Simulation summary

* initially clean Al(100) with 12.6 F atoms added per nm², recoil ejection of F from the surface, PKA: outermost F with 2 F–Al bonds to the surface, direction: outward normal, cell: 1.27 nm², temperature: 0 K: DFT (r2SCAN) pre-kick mean F-Al bond length to the surface 1.82 Å, QTAIM charge of the kicked F atom prior to the kick -0.85 e, mean partial charge from Bader analysis on the aluminum attached to it before momentum transfer 2.56 e